DFT results

r²SCAN+U run on maricite MnNaPO4 finished: hole effective mass along the a axis = 2.8 m0, hole effective mass along [010] = 7.8 m0, c-axis hole effective mass = 11 m0
r²SCAN+rVV10 run on K2CuVS4 (Fddd) finished: hole effective mass along the a axis = 0.90 m0, hole effective mass along [010] = 2.9 m0, c-axis hole effective mass = 10 m0
r²SCAN run on Ca2AgBiS4 (Fmm2) finished: hole effective mass along the a axis = 0.40 m0, c-axis hole effective mass = 0.50 m0, hole effective mass along [010] = 32 m0
r²SCAN+U run on CaCoF6 (R-3) finished: hole effective mass in the ab plane = 5.1 m0, c-axis hole effective mass = 16 m0
r²SCAN run on CuPbTe2O7 (Pbcm, No. 57) finished: hole effective mass along the a axis = 1.6 m0, c-axis hole effective mass = 13 m0
r²SCAN run on Rh4BaSe8 (C2/m, No. 12) finished: effective mass of holes at 4° to the c-axis = 0.31 m0, hole effective mass along [010] = 2.6 m0, hole effective mass at 4° from the a* axis = 3.3 m0
r²SCAN+rVV10 run on ordered Cd0.5Zn0.5Te0.75Se0.25 (C2, No. 5) finished: hole eff. mass (20° from ab-plane normal) = 0.30 m0, hole effective mass along [010] = 0.57 m0, hole effective mass at 20° from the a axis = 1.4 m0
r²SCAN+rVV10 run on InK2CsBr4 (P2/m, No. 10) finished: hole eff. mass (7° from ab-plane normal) = 1.6 m0, hole effective mass along [010] = 6.2 m0, hole effective mass at 7° from the a axis = 10 m0
r²SCAN run on N2H8Ge7O15 (C2/c, No. 15) finished: hole mass 4° off [101] = 3.4 m0, hole mass 13° off [10−1] = 24 m0, hole effective mass along [010] = 49 m0
r²SCAN+U run on CoBO3 (P-1) finished: hole mass 16° off [11−1] = 1.7 m0, hole effective mass mh* at 21° from the b* axis = 6.2 m0, hole mass 14° off [101] = 15 m0
r²SCAN+U run on Ba2Sr6MnTi7O22 (Cmm2) finished: hole effective mass along the a axis = 22 m0, hole effective mass along [010] = 24 m0
r²SCAN+rVV10 run on RbCs2OCl (Cmcm, No. 63) finished: c-axis hole effective mass = 2.7 m0, hole effective mass along the a axis = 5.5 m0, hole effective mass along [010] = 46 m0
r²SCAN run on TiNp2Li3S6 (C2/m, No. 12) finished: hole effective mass along the a axis = 1.6 m0, hole effective mass along [010] = 3.2 m0
r²SCAN run on inverse spinel Ga2CuO4 (Imma, No. 74) finished: c-axis hole effective mass = 2.5 m0, hole effective mass along [010] = 5.4 m0, hole effective mass along the a axis = 5.9 m0
r²SCAN+U+rVV10 run on WV2Br12 (C2/m, No. 12) finished: hole mass 30° off [10−1] = 1.2 m0, hole effective mass along [010] = 2.9 m0, hole mass 4° off [101] = 3.0 m0
r²SCAN run on PbLi2Rb2O4 (C2/m, No. 12) finished: hole effective mass at 4° from the a axis = 1.8 m0, hole effective mass along [010] = 5.3 m0, hole eff. mass (4° from ab-plane normal) = 5.5 m0